LaFe2CoC (space group P4/mmm, No. 123) by PBEsol+DMFT → largest paramagnetic-state d-shell local moment at long times 1.471 μB, maximum instantaneous local moment of a d shell 2.172 μB, quasiparticle mass enhancement 3.285
Mn8CoNi3Al4 (space group P-43m, No. 215) by DFT (PBEsol) (remark: doubtful) → lattice parameter a 5.685 angstrom, ρ 7.073 g/cm³, mean distance to the closest neighbouring atom 2.455 angstrom, d_min(Co–first shell) 2.445 angstrom, d_max from Co to its first coordination shell 2.460 angstrom
NbCo4Pt (space group F-43m), +3% biaxial strain in the (001) plane, other dimensions held by DFT (PBEsol) → DOS within ~0.2 eV of EF 1.666 states/eV per atom, spin polarisation near the Fermi level -70.59 %, maximum spin magnetic moment on a single atom 1.376 μB, MAE (positive for easy axis) 0.061 meV/atom, MAE density (easy axis if positive) 0.763 MJ/m³, μ_orb of the most magnetic element 0.065 μB
Rh6PdCu (space group C2/m, No. 12), +1.5% (001) biaxial strain by r2SCAN+SOC → DOS within ~0.4 eV of EF 1.334 states/eV per atom
Y6Rh2Al5ZnGe4 (space group Amm2) by DFT (PBEsol) → volume 19.2 Å^3/atom
MgZn3S2TeSe (space group Pm, No. 6) by HSEsol → computed electronic band gap 2.00 eV
Cr3Fe (space group Cmcm) by PBEsol+DMFT → largest paramagnetic-state d-shell local moment at long times 1.514 μB, maximum instantaneous local moment of a d shell 2.207 μB
Mg4Sn3GeAs8 (space group P1), +2% uniaxial strain along [001] by HSE06 hybrid DFT → computed electronic band gap 1.32 eV